DFT results

r2SCAN meta-GGA run on Zr3Ru2Ir (P4/mmm) finished: mean Zr Bader volume = 12.9 Å3, mean Ru Bader volume = 21.6 Å3, mean Ir Bader volume = 23.0 Å3
r2SCAN+rVV10 run on C₂₃H₂₄Cl₂CoN₅O₂P (P1, #1) finished: 2p-projected electron count per C site in the occupied bands = 2.8, occupied C 2p band center relative to the valence band maximum = -5.74 eV, 3p-projected electron count per P site in the occupied bands = 1.6, occupied P 3p band center relative to the valence band maximum = -7.10 eV, 2p-projected electron count per O site in the occupied bands = 4.8, occupied O 2p band center relative to the valence band maximum = -4.33 eV